When a Si dangling bond (backed by two Ge and one O) near the interface of HfO2/SiO2 on Si0.75Ge0.25(001) strained to Si (0.4 Å into the Si0.75Ge0.25 from interface 4, the lower (001) face of Si0.75Ge0.25 against SiO2, total charge 0, reaction: among the atoms of Si-H + HCl, a step that breaks Si-H, O-H and Hf-Cl and forms Si-Cl and H-H) is calculated with DFT-r2SCAN (remark: one path at one site in one model; a more direct path may be much lower; not checked against measurements), the transition-state energy relative to the isolated neutral passivated site and gas-phase HCl is 0.45 eV.